Computed values

We ran transition-state theory on r2SCAN+rVV10 (no better than guessing on published processes) on the initial uptake of WF6 after the inhibitor acetic acid (100 Pa; a layer with a one-molecule gap in each cell wherever it stays) on clean TiN(100) vs. a-Al2O3 with 7.2 OH/nm² (precursor pressure of 10 Pa) (remark: this method missed its lab check on sticking probabilities; first steps on ideal surfaces, not a film's selectivity; one patch of a glass that a learned potential made; the limits are for a further step that takes 1 s or no time; the slab has a lower form; this approach missed its lab check on selectivity; uptake on TiN(100) is rough) and found that its lower-bound log₁₀ uptake-rate ratio, TiN(100)/Al2O3, at 250 °C is 6.8 and its upper limit of log10 of the uptake rate on TiN(100) over that on Al2O3 at 250 °C is 15.8.